First-principles data

Crystal & System & Functional & Remark & Cu 2p3/2 core-level binding energy relative to E$_{F}$ (calibrated against one experimental peak) [eV] & Cu 2p3/2 chemical shift referenced to the substrate's own Cu 2p3/2 line [eV] & Initial-state Cu 2p3/2 chemical shift referenced to the substrate signal [eV] & Relaxation contribution to the Cu 2p3/2 chemical shift with respect to the substrate peak [eV] \\
\hline
clean Cu(111) & surface Cu atom (bonded to 9 Cu, and to Si of the adsorbate; level with the adsorbate-free surface's top heavy atom; one of 2 alike) beside reacted SiH2I2 (split into H2ISi (on Cu) and I (on Cu)), at a coverage of 1.14/nm² & r2SCAN ΔSCF on r2SCAN+rVV10 geometries & its lab check passed, but had no case like this; other products may be lower & 932.81 & 0.01 & -0.08 & 0.09 \\